Calculated properties

1. VLi2O3 (space group #9), (010) facet, 4.2 Å thick layer: PBE IP 2.89 eV
2. C15 V2Ta (space group #227), titanium on the tantalum site (Ti_Ta), 1 in every 8 substituted: PBEsol a 7.046 Å, average distance from the dopant site to its 16 nearest neighbors 2.949 Å, change in cell volume per atom -0.255 %
3. Ti2HfN3 (space group #164): r2SCAN a 3.085 Å, unit-cell edge length c 7.459 Å
4. AuKCl4 (space group #14), platinum on the gold site (PtAu) (site 2 of 2), 1 in every 4 substituted: PET-OMat-S (machine-learned potential) ΔE_sub 0.27 eV